First-principles data

With r2SCAN+rVV10, we obtain for Cs4CaSn3Se9 (space group R3) a computed least direct gap with spin-orbit coupling of 2.05 eV. Calculations on Ti3Cu4Zn (space group No. 123) with DFT-r2SCAN yield a nearest neighbours (Cu–Zn) of 2.56 Å and a nearest neighbours (Ti–Cu) of 2.56 Å. With r2SCAN+rVV10, we obtain for PdSb3Se6 (space group No. 11) an energy of formation of -0.25 eV/atom. Calculations on Li2CoGeS4 (space group No. 7) with DFT-r2SCAN yield an electrons per atom (filled shells, Co 3d) of 7.4, a band centre from the valence band top (filled shells, Co 3d) of -2.18 eV, an electrons per atom (filled shells, Ge 4s) of 1.2, a band centre from the valence band top (filled shells, Ge 4s) of -10.08 eV, an electrons per atom (filled shells, Ge 4p) of 2.2 and an electrons per atom (filled shells, S 3p) of 4.9. With r2SCAN+rVV10, we obtain for Rb2Hg2ThI6 (space group No. 12) a field gradient Vzz (Rb) of 1.81 ×10²¹ V/m², a field gradient's asymmetry (Rb) of 0.26, a quadrupole coupling size (Rb) of 5.84 MHz, a highest NQR line (Rb) of 2.95 MHz, a field gradient Vzz (Th) of 2.92 ×10²¹ V/m² and a field gradient's asymmetry (Th) of 0.38. With DFT-r2SCAN, we obtain for YMgSi (space group No. 189) an absorption of a small sphere in water (400 to 700 nm) of 10 μm²/μm³ and an absorption of a small sphere in water (700 to 1350 nm) of 5.1 μm²/μm³. With DFT-r2SCAN, we obtain for Zr4Nb2Ga3C3 (space group No. 15) a mean Bader basin volume (Zr) of 13.8 Å³, a mean Bader basin volume (Nb) of 14.2 Å³, a mean Bader basin volume (Ga) of 22.7 Å³ and a mean Bader basin volume (C) of 13.3 Å³. Calculations on Sr3FeNb2O9 (space group No. 2) with DFT-HSE06 yield a computed band gap of 1.65 eV. Calculations on RbTlBeBr4 (space group No. 11) with r2SCAN+rVV10 yield an electron mass (along b) of 1.2 m_e, an electron mass (at 15° from [10−1]) of 1.8 m_e and an electron mass (at 4° from [101]) of 2.3 m_e. With DFT-r2SCAN, we obtain for Sc4Hf3ZrN8 (space group R-3m) (remark: metallic, and in good metals electrons carry most of the heat) a bulk over shear modulus of 1.33, a longitudinal sound speed of 7.65 km/s, a transverse sound speed of 4.69 km/s, a mean sound speed of 5.18 km/s, a Debye temperature of 683 K and a minimum lattice thermal conductivity of 1.9 W/(m K). With DFT-r2SCAN, we obtain for K2Ir3O9 (space group No. 197) a net moment of 0.00 μB/atom. With r2SCAN+rVV10, we obtain for Na4CaGe2Se6 (space group No. 5) a mean Bader basin volume (Na) of 9.8 Å³, a mean Bader basin volume (Ca) of 14.0 Å³, a mean Bader basin volume (Ge) of 16.4 Å³ and a mean Bader basin volume (Se) of 39.5 Å³.